{"formula": "MnCoNi2(1 0 0) surface", "sg": "I4/mmm", "case": "t_film = 3.5 Å", "xc": "r2SCAN meta-GGA", "density of states within about 0.2 eV of the Fermi energy [states/eV per atom]": 0.790, "spin polarization near the Fermi level [%]": -57.49, "maximum spin magnetic moment on a single atom [μ_B]": 4.057}
{"formula": "Mg2NH", "sg": "Fd-3m", "xc": "SCAN+rVV10", "V/N [Å^3/atom]": 10.9}
{"formula": "CsLiCuAgBr4", "sg": "C2", "xc": "DD-RSH-CAM", "calculated energy gap [eV]": 5.45}
{"formula": "Cd3SeTe2", "sg": "P2", "case": "Se_Te^0 (site 1 of 3), 24-atom cell, μ_i = μ_i(pure element)", "xc": "r2SCAN meta-GGA", "formation enthalpy [eV]": -0.33}
{"formula": "Nb2AlC MAX phase", "sg": "P63/mmc", "case": "Sr substituting for Nb, 1 in 16", "xc": "r2SCAN+D3(BJ)-ATM+SOC", "density of states within about 0.4 eV of the Fermi energy [states/eV per atom]": 0.352}
{"formula": "Au8In", "sg": "C2/m", "case": "H_i^0, periodic cell with 27 atoms", "xc": "r2SCAN meta-GGA", "density of states within about 0.4 eV of the Fermi energy [states/eV per atom]": 0.271}
{"formula": "ferroelectric LiTaO3", "sg": "R3c", "case": "Pt substituting for Li, 1 in 8", "xc": "r2SCAN-L", "net magnetic moment of the simulation cell (spin only) [μ_B]": 1, "maximum spin magnetic moment on a single atom [μ_B]": 0.710}
{"formula": "NbMnAs", "sg": "P-62m", "xc": "r2SCAN meta-GGA", "remark": "not the ground state; doubtful", "V/N [Å^3/atom]": 15.4}